Formula; Case; Functional; Remark; Thermochemical reaction threshold ΔE(0 K) [eV]
gas-phase dissociative electron attachment e⁻ + C6H5Cl → Ph + Cl⁻; parent molecule: chlorobenzene; r2SCAN-D4//ωB97X-D3(BJ); not checked against measurements; 0.45
Ru(CO)⁻ + F dissociation channel of electron attachment to an isolated RuF(CO) molecule; -; ωB97M-V//ωB97X-D3(BJ); not checked against measurements; 3.41
gas-phase dissociative ionization e⁻ + ZnMeBr → ZnBr⁺ + CH3 + 2 e⁻; -; ωB97M-V//ωB97X-D3(BJ); not checked against measurements; 11.81
reaction CH2ClCH2Cl(g) + e⁻ → CH2Cl⁺(g) + CH2Cl(g) + 2e⁻; parent molecule: 1,2-dichloroethane; CCSD(T)//ωB97X-D3(BJ); -; 12.40